Crystal	Method	Remark	Result
asymmetric 50.1° grain boundary (2 -3 0)/(-2 8 -7) (Σ39) in bcc W	PBEsol	not checked against measurements	interfacial energy of the grain boundary 2.71 J m⁻²
Σ77 (8-23)[11-2] symmetric tilt grain boundary in fcc Ir	r2SCAN	this method missed its lab check	interfacial energy of the grain boundary 1.744 J m⁻²; ΔV/A 0.34 Å
asymmetric 33.6° grain boundary (-2 -13 5)/(-3 -3 2) (Σ33) in bcc Mo	r2SCAN	not checked against measurements	interfacial energy of the grain boundary 2.08 J m⁻²
the asymmetric 27.8° grain boundary (2 -8 7)/(-10 4 1) (Σ13) in fcc Cu	RPBE	not checked against measurements; sensitive to the k-points	interfacial energy of the grain boundary 0.67 J m⁻²
Σ21 (541)[-111] symmetric tilt grain boundary in diamond-cubic Si	r2SCAN	not checked against measurements; may depend on the cell's size	specific grain boundary energy 0.580 J m⁻²; ΔV/A 0.02 Å
(10-14) twin GB in MoP (WC prototype)	r2SCAN	not checked against measurements; a lower structure may exist	interfacial energy of the grain boundary 1.657 J m⁻²; ΔV/A 0.35 Å
Σ43 (761)[-111] symmetric tilt grain boundary in fcc Rh	r2SCAN	this method missed its lab check; a lower structure may exist; may depend on the cell's size	interfacial energy of the grain boundary 1.335 J m⁻²; ΔV/A 0.24 Å
Σ9(5 5 11)/(1 1 13)[1-10] asymmetric tilt grain boundary of fcc aluminum	PBEsol	the same calculation in r2SCAN missed its lab check; may depend on the cell's size	specific grain boundary energy 0.431 J m⁻²
Σ43 (335)[1-10] symmetric tilt grain boundary in CsCl-type RhAl	r2SCAN	not checked against measurements	interfacial energy of the grain boundary 1.456 J m⁻²; ΔV/A 0.33 Å
asymmetric 48.6° grain boundary (2 -5 0)/(-14 -1 8) (Σ87) in fluorite CoSi2	PBEsol	not checked against measurements	interfacial energy of the grain boundary 1.32 J m⁻²
the asymmetric 66° grain boundary (3 -2 5)/(-4 -1 5) in MnP-type NiSi	PBEsol	not checked against measurements; a lower structure may exist; may depend on the cell's size	interfacial energy of the grain boundary 1.1 J m⁻²
Σ9 (114)[1-10] symmetric tilt grain boundary in fluorite NiSi2	r2SCAN	not checked against measurements; a lower structure may exist	interfacial energy of the grain boundary 0.861 J m⁻²; ΔV/A 0.18 Å
twin boundary on (10-13) in WC-type TaN	RPBE	not checked against measurements	specific grain boundary energy 1.903 J m⁻²
(221)[1-10] symmetric tilt GB in C11b-structure WSi2	r2SCAN	not checked against measurements	interfacial energy of the grain boundary 1.883 J m⁻²; ΔV/A 0.21 Å